DFT results

| Crystal | Symmetry | Case | Method | Result |
|---|---|---|---|---|
| MnP-type PtSi | - | - | DFT-r2SCAN | minimum swap energy ΔE_swap over pairs of unlike atoms 2.31 eV |
| Zn2AgBO4 | I-42m, no. 121 | gap: HSE06, wavelength: 589, thickness: 500 | r2SCAN with independent particles and HSE06's gap, at long wavelengths | long-wavelength refractive index (IPA) 1.97; zero-frequency birefringence at the independent-particle level 0.034 |
| MnNiNd2Ca2O8 | P2_1, no. 4 | - | DFT-r2SCAN | atomic volume 12.3 A^3/atom |
| La4N3(01-18) surface | R-3m, no. 166 | - | r2SCAN+rVV10 | surface energy 0.85 J/m^2 |
| Hg2Sb3Cl | C2/c, no. 15 | - | vdW-DF3-opt2 | atomic volume 31.0 A^3/atom |
| orthorhombic NbSrO3(001) surface | - | - | r2SCAN+rVV10 | workfunction 2.84 eV |
| NiLa2 | Pnma, no. 62 | - | DFT-r2SCAN | E_f -0.21 eV per atom |
| SnAg4Se4 | Cmcm, no. 63 | - | DFT-HSE06 | theoretical minimum vertical gap between the valence and conduction bands 0.10 eV |
| HgGa2Te4 | I-42m | - | DD-r2SCANH with spin-orbit coupling | Eg^dir − Eg (DD-r2SCANH) 0.00 eV |
| Mg3SbN | Pm-3m | - | the study of doping limits (r2SCAN, against HSE06's band edges) | n-type Fermi-level limit below EC -0.42 eV; p-type pinning level E_pin − E_VBM -0.32 eV |
| GaBiO3 | Pcca, no. 54 | - | HSE06+D3 | magnetization M 0.00 μ_B/atom |
| Sc2NiSi3 | Amm2 | - | DFT-r2SCAN | theoretical density 4.17 g cm⁻³; energy above the convex hull of competing phases 403 meV/atom; cohesive energy 4.85 eV per atom; Fermi-level density of states 0.34 per eV per atom |